Simulation summary

compound & symmetry & case & theory & remark & formation energy [eV] \\
\hline
triclinic F1 H4 Mn1 O5 P1 & No. 2 & neutral oxygen vacancy (V$_{\mathrm{O}}$) (site 2 of 5), 24-site supercell, all Δμ = 0 relative to the elemental phases & rVV10 & - & 4.23 \\
monoclinic C3 Ge1 Si1 & No. 8 & neutral germanium vacancy (V$_{\mathrm{Ge}}$) (site 1 of 2), 50-site supercell, all Δμ = 0 relative to the elemental phases & LDA & doubtful: it includes the strain energy of another functional's geometry & -0.59 \\
Ag5Al4 & I4/mmm & neutral Ag vacancy (next to 6 Ag and 6 Al), 27-atom cell, Al-rich & SG4 & doubtful: it includes the strain energy of another functional's geometry & 0.78 \\
tetragonal Al1 Hf2 Zr1 & No. 123 & neutral hafnium-on-zirconium antisite (Hf$_{\mathrm{Zr}}$), 32-site supercell, all Δμ = 0 relative to the elemental phases & optPBE-vdW & doubtful: it includes the strain energy of another functional's geometry & 0.07 \\
monoclinic Al4 B3 Ga1 P8 & No. 8 & neutral phosphorus vacancy (V$_{\mathrm{P}}$) (site 5 of 6), 32-site supercell, all Δμ = 0 relative to the elemental phases & r²SCAN+rVV10 & - & 2.44 \\
hexagonal Ga1 Mg1 Pt2 & No. 194 & neutral magnesium-on-gallium antisite (Mg$_{\mathrm{Ga}}$), 32-site supercell, all Δμ = 0 relative to the elemental phases & PBEsol & - & 0.27 \\
hexagonal Ag2 As1 Ba2 Sb1 & No. 187 & neutral arsenic vacancy (V$_{\mathrm{As}}$), 24-site supercell, all Δμ = 0 relative to the elemental phases & PBEsol & - & 2.98 \\
rhombohedral C1 Hf2 Sn1 & No. 160 & neutral hafnium vacancy (V$_{\mathrm{Hf}}$) (site 1 of 2), 28-site supercell, all Δμ = 0 relative to the elemental phases & HSE06 & doubtful: it includes the strain energy of another functional's geometry & 4.42 \\
orthorhombic ordered Cd$_{0.875}$Zn$_{0.125}$S & No. 44 & neutral interstitial lithium atom (Li$_{\mathrm{i}}$), 32-site supercell, all Δμ = 0 relative to the elemental phases & LDA & doubtful: it includes the strain energy of another functional's geometry & -1.24 \\
monoclinic Ca3 Cu7 Ga2 & No. 12 & neutral copper-on-gallium antisite (Cu$_{\mathrm{Ga}}$), 36-site supercell, all Δμ = 0 relative to the elemental phases & SCAN+rVV10 & doubtful: it includes the strain energy of another functional's geometry & 0.69 \\
tetragonal Al1 Na1 Si1 & No. 129 & neutral aluminum-on-silicon antisite (Al$_{\mathrm{Si}}$), 24-site supercell, all Δμ = 0 relative to the elemental phases & WC & doubtful: it includes the strain energy of another functional's geometry & 0.73 \\
Ge2SnF8 & - & neutral F vacancy (site 1 of 3) in a sheet, 33-atom cell, from the pure elements & HSE06 & - & 4.24 \\
orthorhombic Ir1 Ru5 V2 & No. 38 & neutral iridium vacancy (Vac$_{\mathrm{Ir}}$), 32-site supercell, all Δμ = 0 relative to the elemental phases & HSE06 & doubtful: it includes the strain energy of another functional's geometry & 3.05 \\
monoclinic ordered Sn$_{0.8}$Ge$_{0.2}$Te & No. 12 & neutral interstitial lithium atom (Li$_{\mathrm{i}}$), 30-site supercell, all Δμ = 0 relative to the elemental phases & rev-vdW-DF2 & doubtful: it includes the strain energy of another functional's geometry & -0.08 \\
IrAl5 & I4/mcm & neutral Al interstitial, 24-atom cell, Ir-rich & HSE06 & doubtful: it includes the strain energy of another functional's geometry & 2.07 \\
tetragonal La2 O1 Y2 & No. 123 & neutral yttrium self-interstitial (Y$_{\mathrm{i}}$), 30-site supercell, all Δμ = 0 relative to the elemental phases & r²SCAN+rVV10 & - & 3.76 \\
monoclinic Al1 As2 Ga7 Sb6 & No. 8 & neutral gallium vacancy (V$_{\mathrm{Ga}}$) (site 4 of 5), 32-site supercell, all Δμ = 0 relative to the elemental phases & r2SCAN & doubtful & 2.30 \\
rhombohedral Cl6 K2 Sb1 Tl1 & No. 146 & neutral potassium vacancy (V$_{\mathrm{K}}$) (site 2 of 2), 30-site supercell, all Δμ = 0 relative to the elemental phases & HSE06 & doubtful: it includes the strain energy of another functional's geometry & 4.27 \\
tetragonal Au3 Pt12 V1 & No. 123 & neutral platinum vacancy (Vac$_{\mathrm{Pt}}$) (site 2 of 5), 32-site supercell, all Δμ = 0 relative to the elemental phases & vdW-DF3-opt1 & doubtful: it includes the strain energy of another functional's geometry & 0.95 \\
CrPd5Te & P4/mmm & neutral Pd-on-Te antisite, 28-atom cell, from the pure elements & MACE-MPA-0 (machine-learned potential) & not the ground state & 1.48 \\
Se6 Ta1 Zr2 & - & neutral tantalum vacancy (V$_{\mathrm{Ta}}$) in a sheet, 36-site supercell, all Δμ = 0 relative to the elemental phases & r²SCAN+SOC & doubtful: it includes the strain energy of another functional's geometry & 3.58 \\
orthorhombic Ag3 Sr5 & No. 69 & neutral strontium vacancy (V$_{\mathrm{Sr}}$) (4-fold site), supercell size: 32 atoms, chemical potential limit: Sr-rich & SevenNet-0 (machine-learned potential) & - & 0.38 \\
orthorhombic As1 In3 P1 Sb1 & No. 25 & neutral antimony-on-arsenic antisite (Sb$_{\mathrm{As}}$) (site 1 of 2), 24-site supercell, all Δμ = 0 relative to the elemental phases & PBEsol & - & 0.34 \\
cubic C1 Ga1 Ti3 & No. 221 & neutral gallium vacancy (V$_{\mathrm{Ga}}$), 40-site supercell, all Δμ = 0 relative to the elemental phases & PET-OMat-S (machine-learned potential) & - & 3.47 \\